Simulation summary

La3BiS3 (R3c), (01-12) surface | r2SCAN+rVV10 | surface energy 0.85 J/m²
Mn2Cu3Ga (R-3m), (12-32) surface | r²SCAN | surface energy 1.81 J/m²
Ba2ThGeO6 (Fm-3m), (110) surface | r²SCAN | surface energy 1.12 J/m²
BaSb2Te4 (Pnma), (100) surface | r²SCAN | surface energy 0.25 J/m²
CoPd3As2 (P-62m), (10-12) surface, no spin | r²SCAN | surface energy 1.05 J/m²
BeB9O13(OH)3 (P1), (100) surface | r²SCAN | surface energy 0.44 J/m²
GaAsSe (Pm), (001) surface | r²SCAN (remark: perhaps lowered by a distortion) | surface energy 0.36 J/m²
CaPd4Si2 (P42/mnm), (221) surface | r²SCAN | surface energy 1.35 J/m²